Simulation summary

According to DFT-LDA, a (11-20) slab of ordered Ga0.5Al0.5N (P3m1) (9.4 Å film) has a theoretical minimum direct band gap of 2.310 eV.
At the GGA-PBE level, ordered Sc0.8Ga0.2N (R-3m) shows an a-axis lattice constant of 3.170 Å and a c lattice constant of 38.35 Å.
According to GGA-PBE, a (110) slab of C1 N1 V2 (P4/mmm) (6.2 Å film) has an avg. NN distance rNN of 1.998 Å, a vertical distance between the film's topmost and bottommost nuclei of 4.348 Å and a minimum nearest-neighbour distance of 1.908 Å.
At the DFT-LDA level, a neutral Te-on-Se antisite in a sheet of SbInSeTe2 (35-atom cell) (remark: doubtful) shows a VBM depth below vacuum of 4.98 eV.
At the r²SCAN level, Ge3 Sb2 Se3 Te3 (Cm) shows an a-axis lattice constant of 13.11 Å, a b-axis length of 5.940 Å, a c lattice constant of 8.841 Å, a ρ_calc of 5.600 g/cc, an avg. NN distance rNN of 2.677 Å and a lattice angle β of the conventional cell of 111.4 deg.
At the GGA-PBEsol level, a (110) slab of lithium metal (Li) (about 11 Å thick, with Cd for the outermost Li) shows an avg. NN distance rNN of 2.847 Å, a thickness between the outermost atoms of 8.546 Å and a minimum distance d_min from a substitution site to any atom in the rest of the slab of 2.784 Å.
At the GGA-PBE level, the (110) surface of CoAuZn2 (P4/mmm) (4.4 Å film) (remark: doubtful) shows a DOS within ~0.2 eV of EF of 0.782 states/eV per atom and a spin polarization near the Fermi level of -47.04 %.
At the EAM (force field) level, Al4 Cu1 Pt1 (I422) shows a volume per atom of 16.2 Å³/atom.
According to DFT-LDA, a (110) slab of C1 Ge1 Si2 (I-42d) (8.8 Å film) (remark: doubtful: the gap is so narrow that the bands may be crossed or inverted) has a theoretical minimum direct band gap of 0.245 eV.
At the r²SCAN+rVV10 level, I replacing Te (I_Te) (site 4 of 4) in ordered Sn0.2Ge0.8Se0.2Te0.8 (Cm) (1 in 12) shows an a-axis lattice constant of 7.227 Å, a b-axis length of 4.152 Å, a c lattice constant of 18.28 Å, an average distance from the dopant site to its 3 nearest neighbors of 3.075 Å and a change in average atomic volume of -0.078 %.
At the GGA-PBEsol level, a (0001) slab of tin dioxide (SnO2) (P3121) (6.3 Å film) shows a VBM depth below vacuum of 7.77 eV. In experiments on SnO2 (P42/mnm), the ionisation energy is 8.6 eV.
At the HSE06@PBE level, ordered Ge0.25Si0.75 (R3m) shows a theoretical minimum direct band gap of 1.791 eV.